DFT results

Within HSE06//r²SCAN+rVV10, the reaction HCl(g) → HCl(surface, split or whole) on monoclinic HfO$_2$ ($\bar{1}$11), hydroxylated to 2.3 terminal and 2.3 bridging OH per nm², with 4.6 HCl adsorbed per nm² (1.31 nm² slab cell) (remark: not checked against measurements) is found to have a mean energy change of the reaction on going from zero to this coverage of -1.32 eV and a mean ΔE$_{rxn}$ from 3.1 nm⁻² up to this coverage of -0.93 eV.